Simulation summary

Crystal & System & Theory & Result \\
\hline
pre-reaction complex of the gas-phase protolysis WO(CH$_{3}$O)F$_{3}$ + CH$_{3}$OH → WO(CH$_{3}$O)$_{2}$F$_{2}$ + HF & singlet & ωB97X-D3(BJ) & d(W–F) for the bond broken by the reaction 1.89 angstrom; Mayer bond order of the W–F bond broken in the reaction 0.93; d(H–O) for the bond broken by the reaction 0.97 angstrom; Mayer bond order of the H–O bond broken in the reaction 0.94; W–O distance (bond formed in the reaction) 2.40 angstrom; tungsten-oxygen bond order from Mayer analysis for the bond that the reaction forms 0.23 \\
gas-phase ligand-exchange reaction WHF$_{5}$ + BH$_{3}$ → WH$_{2}$F$_{4}$ + BH$_{2}$F & - & ωB97X-D3(BJ) & reacting W-F bond length in reactant 1 1.84 angstrom; MBO(W–F) for the reacting bond in the first reactant 1.08; Hirshfeld charge of W in the first reactant 0.91 e; separation between the B and H atoms of the second reactant's reacting bond 1.20 angstrom; Mayer's bond order for the reacting boron-hydrogen bond in the second-listed reactant 0.98; Hirshfeld (stockholder) charge of boron in the second reactant 0.18 e \\